Computed values

Within HSE06 ΔSCF on r2SCAN+rVV10 geometries, a C atom (in C4H12NSi; bonded to N and 3 C) of the adsorbed product of the step O-H* + SiH2(NHtBu)2 → O-SiH2(NHtBu)* + tBuNH2 on low-cristobalite SiO$_2$ (101) facet terminated by single silanols at 4.9/nm² (surface coverage 0.61 nm⁻²) (remark: not checked against measurements; the product may have lower forms) is found to have a core-level C 1s binding-energy shift (relative to C bonded to N and 3 C in gaseous SiH2(NHtBu)2) of 0.30 eV.